DFT results

| crystal | symmetry | system | functional | result |
|---|---|---|---|---|
| SrAu2Al | P63/mmc | - | r²SCAN+rVV10 | Vzz(Al) 2.96 10²¹ V/m²; EFG asymmetry parameter η at Al 0.00; ν_NQR of the highest-frequency ²⁷Al line 3.15 MHz |
| LaAg₂Al₃ | P6/mmm, #191 | element: Al | DFT (PBE) | Vzz(Al) 0.66 10²¹ V/m²; EFG asymmetry parameter η at Al 0.56; ²⁷Al quadrupolar coupling constant 2.34 MHz; ν_NQR of the highest-frequency ²⁷Al line 0.66 MHz |
| CaAu₂Al | P6₃/mmc, #194 | - | r²SCAN+rVV10 | Vzz(Al) 3.41 10²¹ V/m²; EFG asymmetry parameter η at Al 0.00; ν_NQR of the highest-frequency ²⁷Al line 3.62 MHz |
| LuAlGeO₅ | Pbam, #55 | element: Al | DFT (r2SCAN) | Vzz(Al) 2.01 10²¹ V/m²; EFG asymmetry parameter η at Al 0.05; ²⁷Al quadrupolar coupling constant 7.11 MHz; ν_NQR of the highest-frequency ²⁷Al line 2.13 MHz |